Calculated properties

1. aluminum nitride (AlN), Vac_N, charge +2, spin 1/2, about C3v symmetry, nucleus: Al with 4 N at 1.87 to 1.92 Å, 2.97 Å from the atom with the most spin, mean of 6 alike: HSE06 (remark: rough, as it's sensitive to the k-mesh; the isotropic part lacks core polarization) isotropic hyperfine parameter a for ²⁷Al 7.23 MHz, b(²⁷Al) = (A∥ − A_iso)/2 0.51 MHz